First-principles data

- SrSbS2Cl in Pnma, #62: r²SCAN electronic permittivity by r2SCAN 5.75
- La2O2Te in I4/mmm, #139: r²SCAN density-of-states mass of the electrons 4.04 mₑ, electron mass in the lightest direction 1.51 mₑ, electron mass in the heaviest direction 3.12 mₑ, electrons' distance to the next band at their edge 0.11 eV, density-of-states mass of the holes 3.34 mₑ, hole mass in the lightest direction 0.42 mₑ
- Li3BN2 in P42/mnm: r²SCAN+rVV10 lowest optical vibration 103 cm⁻¹, highest vibration at Γ, with the longitudinal shift 1799 cm⁻¹, total width of the hyperbolic ranges 334 cm⁻¹
- LuScPd2 in Fm-3m, #225, wavelength: 633, thickness: 10: PBEsol least plasma energy over polarisations 6.43 eV, reflectance at 633 nm 59 %, plasmonic quality −ε1/ε2 at 633 nm 0.79, lightness L* 74, redness a* 3, yellowness b* 20
- K3Hg6Sn4F23 in C2/m, #12: r²SCAN net moment 0.0 μB per atom
- TcNiIr in Cmcm, #63: r²SCAN energy of formation -0.1 eV per atom
- ordered NaGeAs0.5P0.5 in R3m, #160: PBE hole mass in the heaviest direction 2.58 mₑ, density-of-states mass of the holes 3.31 mₑ, holes' distance to the next band at their edge 1.06 eV, holes' least distance to the next band, among the states near their edge 0.02 eV, complexity factor of the holes 21.9
- KPH2Se2 in C2/c, #15: r²SCAN+rVV10 net moment 0.0 μB per atom
- Na2PtAg3 in R-3m: r²SCAN net moment 0.0 μB per atom
- CaZn2 in P6/mmm, #191: PBEsol density 4.55 g/cm³, states at Fermi level 0.66 per eV per atom
- YThSe4 in P4mm: optB86b-vdW volume 24 Å³ per atom
- CsHBr2 in P4/mmm, #123: PBEsol energy of formation -1.1 eV per atom